Q: What does r2SCAN+rVV10 give for an inhibitor layer of butanoic acid (bound by nPrCOOH + OH* → C4H7O2* + H2O) on amorphous SiO2 film surface with an areal OH density of 4.1/nm² (1.45 nm² cell, 0.7 molecules per nm²) (remark: one patch of a glass that a learned potential made; the slab has a lower form)?
A: The mean length of the O-Si bonds to the surface is 1.66 Å, the mean Bader charge of a molecule's largest adsorbed fragment is -0.82 e and the change in the cell's dipole moment from the uninhibited surface (positive if its positive end points outward) is -0.04 e Å.

Task: estimate the r2SCAN+rVV10 result for an inhibitor layer of butylphosphonic acid (bound by BuPO3H2 + H* → PC4H10O3* + H2) on dimerized Si(100)-(2×1) surface saturated with one H atom per dimer atom (1.18 nm² cell, 0.8 molecules per nm²) (remark: this layer may not form).
Answer: mean length of the O-Si bonds to the surface 1.69 Å, mean Bader charge of a molecule's largest adsorbed fragment -0.89 e and change in the cell's dipole moment from the uninhibited surface (positive if its positive end points outward) 0.28 e Å

Q: What does r2SCAN+rVV10 give for an inhibitor layer of acetylacetone (enol) (bound by Hacac + NH2* → C5H7O2* + NH3) on amorphous Si3N4 with 4.3 NH2 and 4.3 NH per nm² (1.16 nm² cell, 0.9 molecules per nm²) (remark: one patch of a glass that a learned potential made; the slab has a lower form; this layer may not form)?
A: The mean length of the O-Si bonds to the surface is 1.70 Å, the mean Bader charge of a molecule's largest adsorbed fragment is -0.89 e and the change in the cell's dipole moment from the uninhibited surface (positive if its positive end points outward) is -0.04 e Å.